DFT results

* BaPt2As2 [I4/mmm], (100) face, film 8.9 angstroms in thickness: GGA-PBEsol specific surface energy 0.91 J m-2
* Sc2ZrO [P63/mmc], (10-10) face, film 8.2 angstroms in thickness: GGA-PBEsol specific surface energy 1.74 J m-2
* TiTaNbRh [F-43m], (110) face, film 4.5 angstroms in thickness: GAM (remark: doubtful: it includes the strain energy of another functional's geometry) specific surface energy 2.51 J m-2
* KNaTeBr6 [P312], (11-20) face, film 14.7 angstroms in thickness: GGA-PBEsol specific surface energy 0.21 J m-2
* MoNi2 [P6/mmm], (10-10) face, film 10.5 angstroms in thickness: GGA-PBEsol specific surface energy 3.02 J m-2
* Ba2SnGe [Amm2], (010) surface, 7.7 Å film: DFT-LDA specific surface energy 0.99 J m-2
* Nb2Mo3 [R-3m], (11-20) surface, 9.0 Å film: HSEsol (remark: doubtful: it includes the strain energy of another functional's geometry) specific surface energy 3.13 J m-2
* CoAu3Al6 [P3m1], (11-20) face, film 6.3 angstroms in thickness: HSE (remark: doubtful: it includes the strain energy of another functional's geometry) specific surface energy 1.22 J m-2
* Cs2GeI4 [I4/mmm], (100) face, film 8.7 angstroms in thickness: GGA-PBEsol specific surface energy 0.15 J m-2
* Au2GeBi2 [P-1], (010) surface, 12.0 Å film: GGA-PBEsol specific surface energy 0.64 J m-2
* Pd4P [I41/a], (110) face, film 7.2 angstroms in thickness: MACE-MPA-0 (machine-learned potential) specific surface energy 1.19 J m-2
* Hf4C2AsS [P-6m2], (11-20) face, film 8.4 angstroms in thickness: SevenNet-l3i5 (machine-learned potential) specific surface energy 1.71 J m-2
* BaAu2SnS4 [I222], (010) face, film 3.8 angstroms in thickness: HSE specific surface energy 0.13 J m-2
* Nb8W2Mo [C2/m], (110) face, film 8.5 angstroms in thickness: GGA-PBEsol specific surface energy 2.90 J m-2
* Zr2TiCu [P4/mmm], (110) face, film 10.8 angstroms in thickness: HSE (remark: doubtful: it includes the strain energy of another functional's geometry) specific surface energy 1.75 J m-2
* Nb11Mo [Cmmm], (010) surface, 20.8 Å film: HSE03 (remark: doubtful: it includes the strain energy of another functional's geometry) specific surface energy 2.28 J m-2